Computed values

When the reaction Ru(C5H5)* + H2 → RuH* + CpH on amorphous TiO2 with 4.1 OH per nm², carrying the product of O-H* + RuCp2 → O-Ru(C5H5)* + CpH (1.46 nm² cell) is calculated with r2SCAN+rVV10 (remark: one patch of a glass that a learned potential made; the reference surface relaxed to a lower form), the lower bound on the transition state's imaginary frequency is 156 cm-1.
We ran r2SCAN+rVV10 on the reaction C3H7O* → C3H7* + O* at a full inhibitor layer of isopropanol (bound by iPrOH → C3H7O* + ½ H2; 4.0 per nm²) on clean W(110) (A = 1.48 nm² per cell) (remark: an unconfirmed saddle; its electronic state is in doubt) and found that its lower bound on the transition state's imaginary frequency is 214 cm-1.
When the reaction C11H19O2* + H2 → Hthd + H* at a full inhibitor layer of 2,2,6,6-tetramethyl-3,5-heptanedione (enol) (bound by Hthd → C11H19O2* + ½ H2; 1.3 per nm²) on bare Mo(110) (1.54 nm² cell) is calculated with r2SCAN+rVV10, the lower bound on the transition state's imaginary frequency is 1379 cm-1 and the zero-point correction to the transition-state energy (relative to the separated reactants) is 0.02 eV.
We ran r2SCAN+rVV10 on the reaction Cl* + Hf(NEtMe)4 → NEtMe* + HfCl(NEtMe)3 (Hf(NEtMe)4 = tetrakis(ethylmethylamido)hafnium) on Cl-terminated Si(100)-(2×1), one Cl per surface dimer atom (A = 1.18 nm² per cell) and found that its lower bound on the transition state's imaginary frequency is 103 cm-1 and its zero-point correction to the transition-state energy (relative to the separated reactants) is 0.08 eV.